First-principles data

PbGe3Te4 (space group R3m), under 3 GPa pressure; BEEF-vdW; median photon energy hν for optical transitions 1.954 eV
BeMg3N2O (space group P4/mmm); r2SCAN meta-GGA (remark: doubtful); harmonic mean of the directional hole effective masses 1.205 m_0
Re2V2STe7 (space group P3m1); r2SCAN meta-GGA; density of electronic states g(E) within roughly 0.4 eV on either side of the Fermi level 0.448 states/eV per atom; spin polarisation near the Fermi level 57.80 %; largest local spin magnetic moment μ_spin 1.382 μB
disilicon dinitride oxide (space group Cmc2_1), shear strain of +1.2% between the [100] and [010] directions; TASK; electron band mass 0.47 m_0
TiZrHf2O8 (space group Pm), under uniaxial strain of +3% in the [001] direction, other dimensions fixed; r2SCAN meta-GGA; electron band mass 1.55 m_0
orthorhombic Al6Mn, under uniaxial strain of -2.25% in the [001] direction; PBEsol+DMFT; maximum dynamically screened moment of a d shell in the paramagnetic state 0.227 μB; maximum equal-time d-shell moment 1.877 μB; quasi-particle mass in units of the bare band mass 1.197
SnAg2SbSe4 (space group P2/m), constrained to the Ag2SnSbTe4 lattice; r2SCAN meta-GGA; mean distance to the closest neighbouring atom 3.018 Å; mean distance between the selenium site and the 6 closest atoms 3.037 Å
Hg2Pb2SeTe3 (space group Cm); r2SCAN meta-GGA; density 7.730 g/cm3; mean distance to the closest neighbouring atom 2.880 Å; lattice parameter along the a axis 7.848 Å; b-axis length 4.531 Å; cell length c 15.43 Å; angle β between the conventional lattice vectors a and c 90.01 °
Hg3ZnS4 (space group R3m); PET-OMAD-S (machine-learned potential); bulk modulus B0 61 GPa
Mg4Ge4Te3SSe4 (space group P1); MN12-SX; theoretical band gap 2.09 eV
MnSnS4 (space group P2/m), spins ferromagnetic; r2SCAN+rVV10; density of electronic states g(E) within roughly 0.4 eV on either side of the Fermi level 0.092 states/eV per atom; spin polarisation near the Fermi level 27.98 %; largest local spin magnetic moment μ_spin 3.243 μB
BiPt2PdTe (space group P2_1/m); DFT-LDA (remark: doubtful: the cells may differ in a second way, such as a distortion that only some of them made, so their differences needn't come from the stated change); density of electronic states g(E) within roughly 0.2 eV on either side of the Fermi level 0.534 states/eV per atom
VMnKF6 (space group P312), (0001) biaxial strain, ε = -2%; HSE06 hybrid DFT; volume 16.1 A^3/atom
NbCrW (space group P-4m2); DFT (PBEsol); density of electronic states g(E) within roughly 0.4 eV on either side of the Fermi level 1.030 states/eV per atom
Ge2SnSiO8 (space group Pmmm), under uniaxial strain of +1% in the [001] direction; MACE-MPA-0 (machine-learned potential); elastic strain energy 1.128 meV atom⁻¹; uniaxial stress (+ tensile, − compressive) 3.552 GPa
ScLuSi (space group I4/mmm), (001) biaxial strain, ε = -1%; r2SCAN meta-GGA; lattice parameter along the a axis 4.118 Å; cell length c 15.14 Å; density 6.414 g/cm3; mean distance to the closest neighbouring atom 2.874 Å; shortest Sc–neighbor distance in the first coordination shell 2.863 Å; maximum distance from Sc to its first-shell neighbors 2.912 Å
Ti5Si (space group Cmmm); DFT (PBEsol) (remark: doubtful: it relaxed to a cell whose proportions differ from the given one's by over 8%); bulk modulus B0 131 GPa
Nb2TaSi2 (space group P4/mbm), (110) biaxial strain, ε = +1.6%; DFT (PBEsol); theoretical band gap 0.00 eV
Ni7Ir (space group Fm-3m); MACE-MPA-0 (machine-learned potential) (remark: without LO-TO splitting); ω_max(Γ) 266 cm^-1
Fe5Al3 (space group Cmmm); r2SCAN meta-GGA (remark: doubtful: it relaxed to a cell whose proportions differ from the given one's by over 8%); ΔEf -0.16 eV atom⁻¹
Pt9MnHf2 (space group P4/mmm), magnetic moments reversed on every other (110) plane; DFT (PBEsol); density of electronic states g(E) within roughly 0.4 eV on either side of the Fermi level 0.541 states/eV per atom; largest local spin magnetic moment μ_spin 3.970 μB; ΔE vs. FM start 42.94 meV per Mn atom
Cd6Hg2S7Se (space group P3m1), constrained to the Pb2Cd6S7Se lattice; r2SCAN meta-GGA; theoretical band gap 0.45 eV
ZnCdPb2Se4 (space group Pm); DFT (PBEsol); ΔEf -0.45 eV atom⁻¹
MoZr5Si4 (space group P4/m); mBEEF (remark: doubtful: it includes the strain energy of another functional's geometry); ΔEf -0.82 eV atom⁻¹